{"formula": "Co2Ag3Cu3", "sg": "Amm2", "xc": "MACE-MPA-0 (machine-learned potential)", "incompressibility [GPa]": 115}
{"formula": "rhombohedral ZnPtSr₂", "sg": "R3m", "xc": "PET-MAD-S 1.6 (machine-learned potential)", "elastic stiffness constant C44 [GPa]": 13.31, "VRH Poisson's ratio": 0.305, "longitudinal sound velocity vl (polycrystalline) [km s⁻¹]": 3.171, "vt (polycrystal) [km s⁻¹]": 1.680, "Debye temperature ΘD from the average sound velocity [K]": 173.7}
{"formula": "tetragonal MoMnBa₂O₆", "sg": "P4/mmm", "xc": "PBEsol+DMFT", "theoretical electronic band gap [eV]": 0.00}
{"formula": "Pb₂SeTe", "case": "nanosheet, in the Sn₂SeTe lattice", "xc": "DFT-PBEsol", "reciprocal of the direction-averaged inverse hole effective mass [mₑ]": 0.109}